First-principles data

Task: estimate the GAM result for Ti6Ni3AgAl2 (No. 107) (remark: doubtful: it includes the strain energy of another functional's geometry).
Answer: enthalpy of mixing ΔH_mix from the P4/mmm end members Ti3Ni2Al and Ti3Ag2Al 46.60 meV per atom